{"compound": "hydroxylated hexagonal La2O3(0001), with 10.0 OH per nm²", "system": "reaction [C6H6N]* + HfCl4 → Cl* + [C6H6N]HfCl3 at a full inhibitor layer of aniline (bound by aniline + OH* → C6H6N* + H2O; 3.3 per nm²), 1.20 nm² cell, gas at 10 Pa", "method": "transition-state theory on optB88-vdW//r²SCAN+rVV10", "remark": "not checked against measurements; from a constrained structure, not a true saddle; in the adsorbed product the ligand only bridges to the surface; other bonds change too; the constraint may raise the top; the products lie above the transition state; the slab has a lower form; the surface has many forms, and lower ones may exist; with estimated vibrations", "log10 kr (reverse reaction, kr in s⁻¹) at 250 °C": 4.5}
{"compound": "Mo(cht)(CO)3-dosed a-TiO2, 4.1 OH/nm², i.e. O-H* + Mo(cht)(CO)3 → O-Mo(CO)3(cht·H)*", "system": "reaction Mo(CO)3(cht·H)* + H2 → MoH(CO)3(cht·H)* + H* (with that H on an atom that held the fragment), cell footprint 1.46 nm², gas pressure set to 10 Pa", "method": "transition-state theory on rev-vdW-DF2//r²SCAN+rVV10", "remark": "not checked against measurements; a higher saddle may lie on the way; one patch of a glass that a learned potential made; with estimated vibrations", "kB T² d ln k/dT for the reaction from the adsorbed state at 250 °C [eV]": 1.00, "log10 of the rate constant from the adsorbed state in s⁻¹ at 250 °C": 7.6, "log10 kr (reverse reaction, kr in s⁻¹) at 250 °C": 6.7, "lg(rf / s⁻¹) per site, reverse reaction excluded, T = 250 °C": -1.5}
{"compound": "clean TiN (100) facet", "system": "reaction 2 C2H5S* → C4H10S* + S* at a full inhibitor layer of ethanethiol (bound by EtSH → C2H5S* + ½ H2; 5.0 per nm²), slab cell with a surface area of 1.78 nm²", "method": "transition-state theory on rev-vdW-DF2//r²SCAN+rVV10", "remark": "r2SCAN+rVV10 missed its lab check on layers' densities and losses; other bonds change too; the products may lie far above their lowest places; with estimated vibrations", "log10 kr (reverse reaction, kr in s⁻¹) at 250 °C": 1.1}
{"compound": "hydroxylated wz-ZnO(0001) slab with a bridging OH surface density of 5.6 nm⁻²", "system": "reaction O-H* + Ru(EtCp)2 → O-Ru(EtCp)* + EtCpH (Ru(EtCp)2 = bis(ethylcyclopentadienyl)ruthenium) at a full inhibitor layer of aniline (bound by aniline + OH* → C6H6N* + H2O; 4.9 per nm²), slab cell with a surface area of 1.44 nm²", "method": "rev-vdW-DF2//r²SCAN+rVV10", "remark": "not checked against measurements; from a constrained structure, not a true saddle; the polar slab has an unscreened field", "transition-state energy relative to the separated reactants [eV]": 8.96, "surface reaction barrier starting from the adsorbed state [eV]": 9.64, "ΔETS, inhibited minus uninhibited surface, each at its best site [eV]": 7.94}
{"compound": "a-SiO2 slab with 4.1 surface OH per nm²", "system": "reaction Mo(MeCp)(CO)2(NO) → Mo(MeCp)(CO)(NO)* + CO (Mo(MeCp)(CO)2(NO) = dicarbonyl(methylcyclopentadienyl)(nitrosyl)molybdenum) at a full inhibitor layer of acetic acid (bound by AcOH + OH* → C2H3O2* + H2O; 3.4 per nm²), less one molecule per cell,, cell footprint 1.45 nm², gas pressure set to 10 Pa", "method": "transition-state theory on r²SCAN+rVV10", "remark": "not checked against measurements; an unconfirmed saddle; one patch of a glass that a learned potential made; the slab has a lower form; with estimated vibrations", "log10 of the prefactor of the reaction from the adsorbed state in s⁻¹ at 250 °C": 12.0, "log10 of the rate constant from the adsorbed state in s⁻¹ at 250 °C": -5.7}
{"compound": "Cu(100) with 0.5 ML Cl in fourfold hollows, c(2×2)", "system": "tricarbonyl(trimethylenemethane)ruthenium adsorbed, slab cell with a surface area of 1.01 nm²", "method": "RPBE//r²SCAN+rVV10", "remark": "not checked against measurements", "molecular ΔE_ads (negative for binding) [eV]": 0.29}
{"compound": "Si0.5Ge0.5(100)-(2×1), with one H on each dimer atom versus methylated amorphous SiO2 (a model of SiOCH), with 2.8 Si-CH3 and 1.4 OH per nm²", "system": "initial uptake of tricarbonyl(2,3-dimethylbutadiene)ruthenium with no inhibitor, precursor at 10 Pa", "method": "transition-state theory on HSE06-D3(BJ)//r²SCAN+rVV10 (no better than guessing on published processes)", "remark": "r2SCAN+rVV10 missed its lab check on sticking probabilities; first steps on ideal surfaces, not a film's selectivity; one patch of a glass that a learned potential made; the slab may have a lower form; this approach missed its lab check on selectivity; uptake on H-terminated SiGe may be too low; uptake on SiOCH may be too low", "log₁₀ of the ratio of uptake rates, H-terminated SiGe to SiOCH, at 150 °C": -1.2}
{"compound": "a-Si3N4 with 4.3 NH2/nm² and 4.3 NH/nm²", "system": "reaction [C5H7O2]* + Ru(PhEt)(Et-chd) → [C5H7O2]Ru(PhEt)* + Et-chd (Ru(PhEt)(Et-chd) = (1-ethyl-1,4-cyclohexadiene)(ethylbenzene)ruthenium) at a full inhibitor layer of acetylacetone (enol) (bound by Hacac + NH2* → C5H7O2* + NH3; 3.4 per nm²), cell footprint 1.16 nm², gas pressure set to 10 Pa", "method": "transition-state theory on r²SCAN+rVV10", "remark": "not checked against measurements; from a constrained structure, not a true saddle; its edge-sharing tetrahedra may be unusually reactive; one patch of a glass that a learned potential made; the products lie above the transition state; the slab has a lower form; with estimated vibrations", "log10 of the reactive uptake coefficient at 250 °C": -20.9}
{"compound": "amorphous Al2O3 with 7.2 OH per nm²", "system": "reaction O-[C3H9Si]* + ZnEt2 → O-ZnEt* + [C3H9Si]Et (ZnEt2 = diethylzinc) at a full inhibitor layer of (dimethylamino)trimethylsilane (bound by SiMe3(NMe2) + H* → SiC3H9* + C2H7N; 2.7 per nm²), 1.11 nm² cell, gas at 10 Pa", "method": "transition-state theory on rev-vdW-DF2//r²SCAN+rVV10", "remark": "not checked against measurements; one patch of a glass that a learned potential made; the slab has a lower form; with estimated vibrations", "log10 of the rate constant from the adsorbed state in s⁻¹ at 250 °C": -7.5}
{"compound": "bare Mo(110)", "system": "reaction Mo(CO)6 → Mo(CO)5* + CO* at a full inhibitor layer of butanethiol (bound by BuSH → C4H9S* + ½ H2; 5.9 per nm²), 1.54 nm² cell, gas at 10 Pa", "method": "transition-state theory on r²SCAN+rVV10", "remark": "not checked against measurements; a higher saddle may lie on the way; from a constrained structure, not a true saddle; other bonds change too; the inhibitors move aside, over an unknown barrier; the top is only an upper limit; the top may be a constrained point on the way into the layer; with estimated vibrations", "log10 of the net rate per site in s⁻¹ at 150 °C, ignoring competing reactions": -17.6, "log10 of the net rate per site in s⁻¹ at 250 °C, ignoring competing reactions": -14.7, "log10 of the net rate per site in s⁻¹ at 350 °C, ignoring competing reactions": -12.7}
{"compound": "Si0.5Ge0.5(100) with OH on each dimer's Si and H on its Ge, on alternate sides of the row", "system": "reaction Ge-H* + MoCl5 → Ge-MoCl4* + HCl, slab cell with a surface area of 1.22 nm²", "method": "optB88-vdW//r²SCAN+rVV10", "remark": "not checked against measurements; one random arrangement of the alloy", "overall reaction energy, separated reactants to separated products [eV]": -1.16}
{"compound": "amorphous HfO2 with 6.7 OH per nm²", "system": "reaction O-H* + HfCl4 → O-HfCl3* + HCl at a full inhibitor layer of 1,2-ethanedithiol (bound by ethanedithiol + OH* → C2H5S2* + H2O; 3.3 per nm²), 1.19 nm² cell", "method": "optB88-vdW//r²SCAN+rVV10", "remark": "not checked against measurements; one patch of a glass that a learned potential made", "reaction energy with the products still adsorbed, referenced to the separated reactants [eV]": -1.14}
{"compound": "bare W(110) surface", "system": "reaction [C4H9S]* + AlEt3 → Et* + [C4H9S]AlEt2 (AlEt3 = triethylaluminium) at a full inhibitor layer of butanethiol (bound by BuSH → C4H9S* + ½ H2; 6.1 per nm²), cell footprint 1.48 nm², gas pressure set to 10 Pa", "method": "transition-state theory on rev-vdW-DF2//r²SCAN+rVV10", "remark": "not checked against measurements; an inhibitor lifts off the surface, over an unknown barrier; from a constrained structure, not a true saddle; the final products' energy is unknown; with estimated vibrations", "log10 of the net rate per site in s⁻¹ at 150 °C, ignoring competing reactions": -50.8, "log10 of the net rate per site in s⁻¹ at 250 °C, ignoring competing reactions": -41.7, "log10 of the net rate per site in s⁻¹ at 350 °C, ignoring competing reactions": -35.5}
{"compound": "H/Ge(100)-(2×1) at one H per dimer atom", "system": "reaction Ge-H* + Ru(tmm)(CO)3 → Ge-Ru(CO)3(tmm·H)* (Ru(tmm)(CO)3 = tricarbonyl(trimethylenemethane)ruthenium), slab cell with a surface area of 1.28 nm²", "method": "HSE06-D3(BJ)//r²SCAN+rVV10", "remark": "r2SCAN+rVV10 missed its lab check on barriers", "surface reaction barrier starting from the adsorbed state [eV]": 1.60, "transition-state energy relative to the separated reactants [eV]": 1.06}
{"compound": "bare Ru(0001) surface", "system": "reaction TiBr4 → TiBr4* (between the inhibitors) at a full inhibitor layer of (dimethylamino)trimethylsilane (bound by SiMe3(NMe2) → SiC5H14N* + ½ H2; 1.9 per nm²), slab cell with a surface area of 1.57 nm²", "method": "rev-vdW-DF2//r²SCAN+rVV10", "remark": "not checked against measurements; the adsorbed precursor is ionized, so this holds only at about one per cell; the inhibitors move aside, over an unknown barrier; the top may be a constrained point on the way into the layer", "surface reaction barrier starting from the adsorbed state [eV]": 0.10}
{"compound": "wurtzite CoO(0001) with 5.7 bridging OH per nm² (a model of cobalt's native oxide)", "system": "reaction HfCp2Me2 → Hf(C5H5)2Me* + Me* (HfCp2Me2 = bis(cyclopentadienyl)dimethylhafnium), 1.40 nm² cell, gas at 10 Pa", "method": "transition-state theory on r²SCAN+rVV10", "remark": "this method missed its lab check on sticking probabilities; a lower path may exist", "log10 of the prefactor of the reaction from the adsorbed state in s⁻¹ at 250 °C": 10.9, "log10 of the rate constant from the adsorbed state in s⁻¹ at 250 °C": 6.3}